## beryllium-doped wurtzite ZnO (25% of cation sites), (0001) layer under equibiaxial strain of -3%, one Zn₃₆Be₁₂O₄₈ special quasi-random cell, domain-wall-free polarity inversion through the h-BN-like layered structure
PBEsol results
remark: the same calculation in r2SCAN+rVV10 missed its lab check; real films switch at far lower fields
intrinsic Ec from the steepest slope of the path (forward): 43.6 MV/cm
ideal coercive field from the steepest point of the switching energy profile, backward: 46.4 MV/cm

## Hf₀.₅Zr₀.₅O₂:Sr (Pca2₁, 3.12% cation-site substitution, 1.56% of O sites vacant for charge balance), (111) epitaxial film, biaxial strain of 0%, alloy modelled by one Zr₁₆Hf₁₅SrO₆₃ SQS, spatially uniform switching where the spacer layers turn polar and the polar layers turn into spacers
r²SCAN+rVV10 results
remark: this method missed its lab check; real films switch at far lower fields
intrinsic Ec from the steepest slope of the path (forward): 11.4 MV/cm
ideal coercive field from the steepest point of the switching energy profile, backward: 10.4 MV/cm

## Hf₀.₅Zr₀.₅O₂ in the polar orthorhombic Pca2_1 structure doped with Si at 6.25% of cation sites and containing uncompensated O vacancies at 1.56% of O sites, unstressed, a single quasi-random Hf₁₅Zr₁₅Si₂O₆₃ supercell, uniform P reversal in which polar and spacer layers trade places
r2SCAN results
remark: the same calculation in r2SCAN+rVV10 missed its lab check; real films switch at far lower fields
intrinsic Ec from the steepest slope of the path (forward): 35.6 MV/cm
ideal coercive field from the steepest point of the switching energy profile, backward: 19.3 MV/cm

## HfO₂:Gd (Pca2₁, 12.5% cation-site substitution, 3.12% of O sites vacant for charge balance), (111) film with εxx = εyy = 0% in the film plane, one Hf₂₈Gd₄O₆₂ SQS supercell, all polar units switched together via the tetragonal phase
PBEsol results
remark: the same calculation in r2SCAN+rVV10 missed its lab check; the tetragonal structure is distorted; real films switch at far lower fields
intrinsic Ec from the steepest slope of the path (forward): 14.1 MV/cm
ideal coercive field from the steepest point of the switching energy profile, backward: 7.9 MV/cm

## Sr-doped polar orthorhombic (Pca2_1) HfO₂ with Sr on 3.12% of cation sites, compensating vacancies on 1.56% and uncompensated vacancies on 3.12% of the O sites, unstressed, a single quasi-random Hf₃₁SrO₆₁ supercell, uniform P reversal in which polar and spacer layers trade places
r²SCAN+rVV10 results
remark: this method missed its lab check; real films switch at far lower fields
intrinsic Ec from the steepest slope of the path (forward): 15.6 MV/cm
ideal coercive field from the steepest point of the switching energy profile, backward: 11.3 MV/cm

## ZrO₂:Ba (Pca2₁, 6.25% cation-site substitution, 3.12% of O sites vacant for charge balance), uniform cation-plane-crossing switching path through Pbcm (oxygen crosses), (001) film, ε_biax = +2%, one quasirandom Zr₃₀Ba₂O₆₂ cell
PBEsol results
remark: the same calculation in r2SCAN+rVV10 missed its lab check; real films switch at far lower fields
intrinsic Ec from the steepest slope of the path (forward): 14.8 MV/cm
ideal coercive field from the steepest point of the switching energy profile, backward: 14.7 MV/cm

## wurtzite Al₀.₆₇Sc₀.₃₃N with Zn on 2.08% of the cation sites and O on 2.08% of the anion sites, stress-free, single Al₃₁Sc₁₆ZnN₄₇O special quasirandom structure, collective polarization reversal through the hexagonal-BN-like intermediate
PBEsol results
remark: the same calculation in r2SCAN+rVV10 missed its lab check; real films switch at far lower fields
intrinsic Ec from the steepest slope of the path (forward): 8.2 MV/cm
ideal coercive field from the steepest point of the switching energy profile, backward: 8.0 MV/cm

## Pca2₁ Hf₀.₅Zr₀.₅O₂:N (3.12% anion-site substitution, 1.56% of O sites vacant for charge compensation), (001) epitaxial film, biaxial strain of 0%, alloy modelled by one Hf₁₆Zr₁₆O₆₁N₂ SQS, spatially uniform switching where the spacer layers turn polar and the polar layers turn into spacers
r2SCAN results
remark: the same calculation in r2SCAN+rVV10 missed its lab check; real films switch at far lower fields
intrinsic Ec from the steepest slope of the path (forward): 12.7 MV/cm
ideal coercive field from the steepest point of the switching energy profile, backward: 8.2 MV/cm

## wurtzite Al0.75Sc0.25N with Ca on 4.17% of the cation sites and Hf on 4.17% of the cation sites, stress-free, one quasi-random Al32Sc12Hf2Ca2N48 cell, uniform polarization reversal through the layered hexagonal structure
LDA results
remark: the same calculation in r2SCAN+rVV10 missed its lab check; real films switch at far lower fields
intrinsic Ec from the steepest slope of the path (forward): 10.3 MV/cm
ideal coercive field from the steepest point of the switching energy profile, backward: 8.4 MV/cm

## HfO₂:Tb (Pca2₁, 12.5% cation-site substitution, 3.12% of O sites vacant for charge balance), σ = 0, Hf₂₈Tb₄O₆₂ SQS (one configuration), homogeneous P reversal through Pbcm, O anions traversing the metal planes
LDA results
remark: the same calculation in r2SCAN+rVV10 missed its lab check; real films switch at far lower fields
intrinsic Ec from the steepest slope of the path (forward): 23.1 MV/cm
ideal coercive field from the steepest point of the switching energy profile, backward: 29.5 MV/cm

## polar orthorhombic HfO₂ (space group Pca2_1) with 6.25% of the cations replaced by Sc and 3.12% by W, σ = 0, Hf₂₉Sc₂WO₆₄ SQS (one configuration), homogeneous P reversal through Pbcm, O anions traversing the metal planes
LDA results
remark: the same calculation in r2SCAN+rVV10 missed its lab check; real films switch at far lower fields
intrinsic Ec from the steepest slope of the path (forward): 19.0 MV/cm
ideal coercive field from the steepest point of the switching energy profile, backward: 18.7 MV/cm

## wurtzite AlN with Y on 16.7% of the cation sites, with the dopants filling whole columns along c, stress-free, Al40Y8N48 cell, uniform polarization reversal through the layered hexagonal structure
r2SCAN results
remark: the same calculation in r2SCAN+rVV10 missed its lab check; real films switch at far lower fields
intrinsic Ec from the steepest slope of the path (forward): 34.3 MV/cm
ideal coercive field from the steepest point of the switching energy profile, backward: 34.3 MV/cm

## HfO₂:Sc (Pca2₁, 12.5% cation-site substitution, 3.12% of O sites vacant for charge balance), (111) epitaxial film, biaxial strain of +2%, alloy modelled by one Hf₂₈Sc₄O₆₂ SQS, spatially uniform switching where the spacer layers turn polar and the polar layers turn into spacers
r2SCAN results
remark: the same calculation in r2SCAN+rVV10 missed its lab check; real films switch at far lower fields
intrinsic Ec from the steepest slope of the path (forward): 7.7 MV/cm
ideal coercive field from the steepest point of the switching energy profile, backward: 10.6 MV/cm

## polar orthorhombic (Pca21) HfO2 with La on 12.5% of the cation sites, Si on 6.25% of the cation sites and compensating vacancies on 3.12% of the O sites, stress-free, one quasi-random Hf26La4Si2O62 cell, uniform polarization reversal with the polar and spacer layers swapping roles
r²SCAN+rVV10 results
remark: this method missed its lab check; probably an upper bound; real films switch at far lower fields
intrinsic Ec from the steepest slope of the path (forward): 13.3 MV/cm
ideal coercive field from the steepest point of the switching energy profile, backward: 2.6 MV/cm

## polar o-HfO₂ co-doped with cation-site Gd (6.25%) and anion-site F (3.12%), zero stress, single Hf₃₀Gd₂O₆₂F₂ SQS, homogeneous polarization switching via the tetragonal phase
r2SCAN results
remark: the same calculation in r2SCAN+rVV10 missed its lab check; the tetragonal structure is distorted; real films switch at far lower fields
intrinsic Ec from the steepest slope of the path (forward): 16.2 MV/cm
ideal coercive field from the steepest point of the switching energy profile, backward: 16.0 MV/cm

## Hf₀.₅Zr₀.₅O₂:Mg (Pca2₁, 6.25% cation-site substitution, 3.12% of O sites vacant for charge balance), uniform cation-plane-crossing switching path through Pbcm (oxygen crosses), (111) film, ε_biax = +2%, one quasirandom Hf₁₅Zr₁₅Mg₂O₆₂ cell
LDA results
remark: the same calculation in r2SCAN+rVV10 missed its lab check; real films switch at far lower fields
intrinsic Ec from the steepest slope of the path (forward): 22.7 MV/cm
ideal coercive field from the steepest point of the switching energy profile, backward: 16.7 MV/cm

## polar orthorhombic (Pca21) ZrO2 with La on 6.25% of the cation sites and Cl on 3.12% of the anion sites, stress-free, one quasi-random Zr30La2O62Cl2 cell, uniform polarization reversal with oxygen crossing the cation planes, through Pbcm
PBEsol results
remark: the same calculation in r2SCAN+rVV10 missed its lab check; real films switch at far lower fields
intrinsic Ec from the steepest slope of the path (forward): 13.3 MV/cm
ideal coercive field from the steepest point of the switching energy profile, backward: 11.7 MV/cm

## wurtzite GaN with In on 8.33% of the cation sites, (0001) film at +1% biaxial strain, one quasi-random Ga44In4N48 cell, uniform polarization reversal through the layered hexagonal structure
r²SCAN+rVV10 results
remark: this method missed its lab check; real films switch at far lower fields
intrinsic Ec from the steepest slope of the path (forward): 41.6 MV/cm
ideal coercive field from the steepest point of the switching energy profile, backward: 41.6 MV/cm

## polar orthorhombic ZrO₂ (space group Pca2_1) with 6.25% of the cations replaced by Sr and 6.25% by W, unstressed, a single quasi-random Zr₂₈Sr₂W₂O₆₄ supercell, uniform P reversal in which polar and spacer layers trade places
LDA results
remark: the same calculation in r2SCAN+rVV10 missed its lab check; real films switch at far lower fields
intrinsic Ec from the steepest slope of the path (forward): 7.9 MV/cm
ideal coercive field from the steepest point of the switching energy profile, backward: 9.0 MV/cm

## Hf₀.₇₅Zr₀.₂₅O₂:Ga (Pca2₁, 6.25% cation-site substitution, 1.56% of O sites vacant for charge balance), σ = 0, Hf₂₃Zr₇Ga₂O₆₃ SQS (one configuration), homogeneous P reversal through Pbcm, O anions traversing the metal planes
PBEsol results
remark: the same calculation in r2SCAN+rVV10 missed its lab check; real films switch at far lower fields
intrinsic Ec from the steepest slope of the path (forward): 16.8 MV/cm
ideal coercive field from the steepest point of the switching energy profile, backward: 15.9 MV/cm

## polar o-phase of ZrO₂ (Pca2₁), biaxial strain -1% in the (011) film plane, domain-wall-free switching through Pbcm with oxygen anions penetrating the cation planes
r²SCAN+rVV10 results
remark: this method missed its lab check; real films switch at far lower fields
intrinsic Ec from the steepest slope of the path (forward): 13.9 MV/cm
ideal coercive field from the steepest point of the switching energy profile, backward: 13.9 MV/cm

## polar orthorhombic Hf₀.₅Zr₀.₅O₂ (space group Pca2_1) with 9.38% of the cations replaced by Y and 9.38% by V, unstressed, a single quasi-random Hf₁₃Zr₁₃Y₃V₃O₆₄ supercell, uniform P reversal in which polar and spacer layers trade places
r2SCAN results
remark: the same calculation in r2SCAN+rVV10 missed its lab check; the polar phase is strongly distorted; real films switch at far lower fields
intrinsic Ec from the steepest slope of the path (forward): 5.8 MV/cm
ideal coercive field from the steepest point of the switching energy profile, backward: 5.7 MV/cm

## polar orthorhombic HfO₂ (space group Pca2_1) with 3.12% of the cations replaced by Mg and 6.25% by Nb, unstressed, a single quasi-random Hf₂₉Nb₂MgO₆₄ supercell, uniform P reversal in which polar and spacer layers trade places
r2SCAN results
remark: the same calculation in r2SCAN+rVV10 missed its lab check; another path to the same state is lower; real films switch at far lower fields
intrinsic Ec from the steepest slope of the path (forward): 16.6 MV/cm
ideal coercive field from the steepest point of the switching energy profile, backward: 19.9 MV/cm

## polar orthorhombic (Pca21) Hf0.5Zr0.5O2 with Ge on 3.12% of the cation sites and Ti on 3.12% of the cation sites, stress-free, one quasi-random Hf15Zr15GeTiO64 cell, uniform polarization reversal through the tetragonal structure
PBEsol results
remark: the same calculation in r2SCAN+rVV10 missed its lab check; real films switch at far lower fields
intrinsic Ec from the steepest slope of the path (forward): 9.2 MV/cm
ideal coercive field from the steepest point of the switching energy profile, backward: 11.4 MV/cm